First-principles data

- CaCu (space group Pm-3m): r2SCAN+rVV10 density of states within about 0.2 eV of the Fermi energy 0.707 states/eV per atom, mean magnitude of the group velocity on the Fermi surface 6.476 10⁵ m/s, free-carrier plasma energy averaged over all directions 6.591 eV, mean ρ0 × λ over crystal directions 8.697 10⁻¹⁶ Ω m²
- SrPbF6 (space group R-3m), on the lattice of SrGeF6: HSE06 hybrid DFT mean distance to the closest neighbouring atom 2.084 Å, mean Pb-site bond distance (CN = 6) 2.014 Å
- Mo2Ta2CN (space group P-3m1): HSE06 hybrid DFT computed bandgap 0.00 eV
- AlCo2La2 (space group Immm): DFT (PBEsol) Debye temperature derived from elastic moduli 160.5 K
- ZrO2 (space group C2/m): DFT (PBEsol) static εr 16.5; vs experiment: ZrO2 (phase not stated): static permittivity 25
- Zn4MgO5 (space group I-4m2): r2SCAN+rVV10 electron band mass 0.23 m0
- chalcopyrite ZnGeAs2 (space group I-42d): HSE06 hybrid DFT computed bandgap 1.07 eV; vs experiment: band gap 1.16 eV (chalcopyrite)
- Hg3BeTe4 (space group I-42m): MS0 volume per atom 30.7 Å³ per atom
- MoRu2Ni2 (space group I4mm): PET-OMat-S (machine-learned potential) frequency of the lowest Γ-point optical mode (negative values denote imaginary frequencies) 109.9 1/cm
- Al3Fe2Ca (space group P4/mmm), +1.12% [110]/[001] shear strain: HSE06 hybrid DFT magnetic moment per atom 0.85 Bohr magnetons per atom
- Mn2ZrO6 (space group P-31m), P = 2.5 GPa: DFT (PBEsol) (remark: not the ground state; without LO-TO splitting) ω_max(Γ) 765 1/cm
- MgBeCd4Se2Te4 (space group C2): DFT (PBEsol) computed bandgap 0.93 eV
- ReZrS2Te2 (space group P3m1): r2SCAN+rVV10 D_calc 6.903 g cm⁻³, mean distance to the closest neighbouring atom 2.588 Å, unit cell dimension a 3.583 Å, lattice parameter c 12.91 Å, mean Re-site bond distance (CN = 6) 2.572 Å
- AuCa2 (space group Cmce), uniaxial strain ε = -1% along [100]: r2SCAN meta-GGA (remark: without LO-TO splitting) ω_max(Γ) 174 1/cm
- Pt2HfSSe5 (space group P3m1): r2SCAN meta-GGA (remark: doubtful: it includes the strain energy of another functional's geometry) ΔHf -0.81 eV atom⁻¹
- L21 MnFe2Ga (space group Fm-3m): DFT (PBEsol) (remark: not the ground state) density of states within about 0.2 eV of the Fermi energy 0.419 states/eV per atom, mean magnitude of the group velocity on the Fermi surface 1.660 10⁵ m/s, spin polarization around the Fermi energy 75.43 %, maximum atom-resolved spin moment 2.321 μB